First-principles data

clean (1̄11) face of HfO₂ in the monoclinic phase, surface Hf atom (bonded to 6 O, and to N of the adsorbate; 1.2 Å below the adsorbate-free surface's top heavy atom) beside reacted SiMe2(NMe2)2 (split into C4H12NSi (on Hf and O) and C2H6N (on Hf)), areal coverage of 0.76 per square nanometer | HSE06 ΔSCF on r2SCAN+rVV10 geometries (remark: its lab check passed, but had no case like this; other products may be lower; less sure for a transition metal in a compound) | Hf 4f7/2 binding energy shift relative to the substrate peak -0.54 eV